{"compound": "the transition state for diffusion of N into the Si-terminated tetragonal WSi2(112) surface", "system": "the most weakly bound atom of an adsorbed layer of 4.8 N atoms/nm² (4 per cell), with the others left on the surface, between its most stable site up to 2.15 Å deep and that 2.15 to 4.3 Å deep", "method": "rev-vdW-DF2", "signed vertical distance of N above the clean slab's top atoms [angstrom]": -2.94, "d_min(N–Si) [angstrom]": 1.80, "d_min(N–W) [angstrom]": 1.99, "distance from N to its nearest N neighbor in the adlayer [angstrom]": 4.25, "q_Bader(N) [e]": -2.08}